DFT results

## Ba$_{3}$Pt$_{2}$Ga$_{2}$ (No. 71)
r2SCAN results
Ga 4p PDOS per atom integrated over occupied states: 2.6
occupied Ga 4p band centre relative to E$_{F}$: -2.30 eV

## Rb3PO3S (R3c)
r2SCAN results
Rb 4p PDOS per atom integrated over occupied states: 6.0
occupied Rb 4p band center relative to the valence band maximum: -9.77 eV
P 3p PDOS per atom integrated over occupied states: 1.5
occupied P 3p band center relative to the valence band maximum: -5.49 eV
O 2p PDOS per atom integrated over occupied states: 5.1
occupied O 2p band center relative to the valence band maximum: -2.52 eV